crystal & symmetry & system & theory & remark & result & expt. \\
\hline
layered LiCoO2 & - & Pb at the Li position (Pb_Li), doped with 6.25% lead and biaxially strained by +2% in the (0001) plane & DFT (PBE) & doubtful: the moment doesn't fit the electron count, so bands are partly filled on this k-mesh & calculated largest E_g near the Fermi energy 0.508 eV; calculated energy of the lowest unoccupied state relative to the highest occupied state 0.000 eV & - \\
Y2FeCo3B4 & C222, orthorhombic & - & MACE-MPA-0 (machine-learned potential) & - & G_VRH 104.0 GPa; polycrystalline Young's modulus (Hill) 252.7 GPa; maximum phonon frequency at Γ (simulation cell) 576.4 cm⁻¹; alloy formation enthalpy from the I4/mmm parent compounds YCo2B2 and YFe2B2 -4.788 meV atom⁻¹; Poisson's ratio from the Hill-averaged bulk and shear moduli 0.214; longitudinal acoustic velocity (polycrystalline average) 6.746 km s⁻¹ & - \\
Pb2CuTeO6 & I4/m, tetragonal & F at the O position (F_O) (1-fold site), 1/30 substitution & DFT (r2SCAN) & - & ΔE_sub -1.76 eV & - \\
C11b NbSi2 & - & (100) surface, 6.6 Å thick film & DFT (PBE) & - & surface energy 2.23 J m⁻² & - \\
SnCSi6 & P-42m, tetragonal & - & DFT (LDA) & - & volume 18.1 Å³/atom & - \\
MgZn2-type YRe2 & - & - & DFT (PBE) & - & a 5.419 Å; unit-cell edge length c 8.829 Å; ρ 13.65 g/cm^3; mean nearest-neighbor separation 2.826 Å; shortest interatomic contact 2.640 Å & a = 5.396, c = 8.819 Å (MgZn2 type (C14)) \\
SrZnNF & P4/nmm, tetragonal & (100) surface, 7.3 Å thick film & DFT (PBE) & doubtful: it includes the strain energy of another functional's geometry & surface energy 0.42 J m⁻² & - \\
GaAl2 & I4/mmm, tetragonal & - & revPBE & doubtful & average v_F 11.74 10⁵ m/s & - \\
Cd2HgZn2Se3S2 & Cm, monoclinic & - & DFT (PBE) & - & enthalpy of formation -0.57 eV/atom & - \\
Co2NiSi6 & P-3m1, trigonal & neutral antisite Co on the Si sublattice (Co_Si) (next to 4 Co), periodic cell with 36 atoms & DFT (PBE) & - & N(E) within ~0.4 eV of E_F 0.338 states/eV per atom; spin polarization near the Fermi level -3.87 %; net magnetic moment of the simulation cell (spin only) 1.369 Bohr magnetons; highest spin moment of any atom 1.046 Bohr magnetons & - \\
InGaAl2Sb4 & Cm & (010) surface, 11.0 Å film & PBE+D3 & doubtful: it includes the strain energy of another functional's geometry & surface energy 0.65 J m⁻² & - \\
B1 ZrN & - & (001) surface, 13.7 Å thick film & rVV10 & - & work function 2.59 eV & ZrN (Fm-3m): work function = 3.9 eV \\
MnB2 & P6/mmm & (11-20) surface, 4.5 Å film & DFT (PBE) & not the ground state & N(E) within ~0.2 eV of E_F 0.472 states/eV per atom; spin polarization near the Fermi level -17.78 %; highest spin moment of any atom 2.236 Bohr magnetons & - \\
ZnCd5W2N8 & P1, triclinic & - & PET-OMat-S (machine-learned potential) & - & enthalpy of formation -0.06 eV/atom & - \\
polar LiOsO3 & - & (11-20) surface, 10.1 Å thick film & DFT (PBEsol) & - & surface energy 1.41 J m⁻² & - \\
InGaO3 & R-3, rhombohedral & (0001) surface, 18.8 Å thick film & DFT (PBE) & - & conduction band minimum below the vacuum level 4.40 eV & - \\
ZnSe & P4/nmm, tetragonal & sheet, 4 layers thick & DFT (LDA) & - & ionization potential (IP) 5.87 eV & ZnSe (F-43m): ionisation energy = 6.82 eV (vacuum-cleaved surface) \\
Mg2Zn2Br3Cl5 & P1 & - & PBE0 & - & calculated E_gap 5.80 eV & - \\
CdHgSSe & P3m1 & (11-20) surface, 8.5 Å film & DFT (PBEsol) & - & ionization potential (IP) 5.78 eV & - \\
LiAlS2 & P3m1 & neutral S-on-Li antisite, 36-atom cell & DFT (PBEsol) & doubtful: the moment doesn't fit the electron count, so bands are partly filled on this k-mesh & calculated largest E_g near the Fermi energy 1.196 eV; calculated energy of the lowest unoccupied state relative to the highest occupied state 0.000 eV & - \\
Hf3ZrSi4C8 & Cm, monoclinic & - & PET-MAD-S 1.6 (machine-learned potential) & - & aggregate shear-wave velocity V_S 2.936 km s⁻¹; elastic Debye temperature θ_D 421.2 K & - \\
WMoS2Se2 & P3m1 & neutral S-on-Mo antisite, 24-atom cell, from the pure elements & DFT (PBE) & doubtful: it includes the strain energy of another functional's geometry & E_f 6.00 eV & - \\
Ga4AlSb5 & Cm, monoclinic & Se at the Sb position (Se_Sb) (site 3 of 5), 1/15 substitution & DFT (PBEsol) & - & a 7.545 Å; b-axis lattice constant 4.348 Å; unit-cell edge length c 17.68 Å; average distance from the dopant site to its 4 nearest neighbors 2.612 Å; relative variation of the volume per atom 0.100 % & - \\
wurtzite HgSe & P63mc, hexagonal & (11-20) surface, 8.7 Å thick film & DFT (PBEsol) & - & conduction band minimum below the vacuum level 4.68 eV & - \\